Simulation summary

ordered Cd0.75Hg0.25Te (space group Cm), (0 1 0)-oriented surface, 11.5 Å thick film by DFT (PBEsol) -> ionization energy 5.2 eV
LaNiSnH2 (space group P63/mmc) by DFT (PBE) -> volume 15 Å³ per atom
orthorhombic platinum monosilicide (space group Pnma), (0 1 0)-oriented surface, 9.1 Å thick film by DFT (PBE) -> work function 5.0 eV; vs lab value: PtSi (Pnma): work function 4.97 eV
NaNO2 (space group Imm2), (010) surface, 5.4 Å film by MS2 -> electron affinity 3.7 eV
NaCl-type barium monotelluride, (1 1 0)-oriented surface, 19.7 Å thick film by HSEsol -> calculated smallest direct gap 1.904 eV
4H-carborundum by DFT (PBE) -> calculated smallest direct gap 3.360 eV; vs lab value: SiC (cubic, F-43m): smallest direct gap 6.0 eV (300 K)
niobium monophosphide (space group I41md), (1 1 0)-oriented surface, 5.9 Å thick film by DFT (PBEsol) -> work function 3.9 eV
Al4P2AsSb (space group R3m), (11-20)-oriented surface, 4.1 Å thick film by DFT (PBE) -> surface energy 0.5 J/m²
SnSi2 (space group Imma) by DFT (PBEsol) -> formation energy 0.1 eV per atom
CaHfPt2 (space group Amm2), (0 1 0)-oriented surface, 10.1 Å thick film by PET-OMAD-S (machine-learned potential) -> surface energy 1.3 J/m²
dilithium sulfide (space group Immm), with +3.6% equibiaxial strain applied parallel to (110) by HSE06@PBE -> calculated widest gap near the Fermi level 4.208 eV, calculated gap between filled and empty levels 4.208 eV
CsCl-type CaHg (space group Pm-3m) by DFT-LDA -> density of states within about 0.4 eV of the Fermi level 0.594 states/eV per atom
ordered Al0.75Ga0.25H3 (space group R-3m) by r2SCAN meta-GGA -> energy of mixing from AlH3 and GaH3 in the Fd-3m structure 9.765 meV/atom
Ba3SrHg2Bi4 (space group Cm) by PBE+D3 -> formation energy -0.7 eV per atom
Ga2AlPAs2 (space group P3m1), (11-20)-oriented surface, 8.0 Å thick film by PET-OMAD-S (machine-learned potential) -> surface energy 0.7 J/m²
Ge2BiSbTe5 (space group Cm), (0 1 0)-oriented surface, 9.1 Å thick film by HSE06 hybrid DFT (remark: doubtful) -> calculated smallest direct gap 0.499 eV
Co3Au (space group Pm-3m) by DFT (PBEsol) -> volume 12 Å³ per atom
ordered Ge0.875Si0.125 (space group R3) by GFN1-xTB (tight binding) -> density of states within about 0.4 eV of the Fermi level 0.187 states/eV per atom
2H-NbS2 (space group P63/mmc), sheet, 2 layers by r2SCAN meta-GGA -> work function 6.2 eV
Zn2Cd3S4Te (space group I-4m2), neutral zinc-site vacancy, 30-atom supercell, referenced to the pure elements by PET-OMat-S (machine-learned potential) -> formation energy 3.1 eV
In3GaP2As2 (space group P-4m2), Si substituting for Ga, 1 in 4 by rev-vdW-DF2 (remark: doubtful: it includes the strain energy of another functional's geometry) -> substitution energy 1.1 eV
KNi2S2 (space group I4/mmm), (1 0 1)-oriented surface, 7.3 Å thick film by r2SCAN meta-GGA (remark: doubtful) -> magnetic moment 0.4 μB per atom
C38-type manganese aluminum germanide, neutral aluminum-site vacancy, calculated in a cell of 24 atoms by DFT (PBEsol) -> density of states within about 0.4 eV of the Fermi level 0.461 states/eV per atom, spin polarisation near the Fermi level -17.19 %, net spin moment of the cell 14.78 μB, largest spin moment on one atom 1.911 μB
BiSc3Se2Te2S2, two-dimensional structure by PBE+SOC (remark: doubtful: it includes the strain energy of another functional's geometry) -> energy of mixing from BiSc3Se2Te4 and BiSc3Se2S4 as such sheets 14.63 meV/atom